Simulation summary

Cl substituting for Co at the CoAl(110)/Si-terminated 3C-SiC(111) coincidence interface (substituting on the most open Co site, one solute atom per 0.90 nm², matched at 8:11 surface cells, rotated by 12.4°, SiC strained by 3.1% and -3.3%) was studied in r²SCAN (remark: not checked against measurements; an idealized interface, with no sites tried inside the SiC; may not be fully relaxed; the host has moments that may be an artifact; the interface was relaxed in a higher electronic state; the solute relaxes over 1 Å off that site), where its segregation energy relative to a substitutional site in bulk CoAl (negative = favorable segregation) equals -3.01 eV.